DFT results

Formula	Space group	Functional	Remark	Magnetic moment per atom [μ_B/atom]
TlScAs2O8	I-4m2	r2SCAN+rVV10	-	0.0
BeZn2MgO4	I-42m	r2SCAN	-	0.0
Ru2PrB2	Fddd	r2SCAN	4f moments left out	0.0
Pd7Na	P6_3/mmc	BEEF-vdW	the magnetic order is undecided	0.2
MgLaSrSbO6	P2_1	r2SCAN	-	0.0
tetragonal Bi2Pd	-	r2SCAN+rVV10	-	0.0
TaBC	Cmcm	r2SCAN	-	0.0
HfNi4Zn	F-43m	r2SCAN	-	0.0